{"compound": "N on O's site with added H near the interface of amorphous Al2O3 on amorphous InGa3Zn2O8", "system": "6.3 Å into the amorphous InGa3Zn2O8 from interface 1", "method": "HSE06", "remark": "one site in one model; not checked against measurements", "energy to release H to an interstitial site 5.5 Å into amorphous InGa3Zn2O8, Fermi level at the CBM of amorphous InGa3Zn2O8 [eV]": 0.72}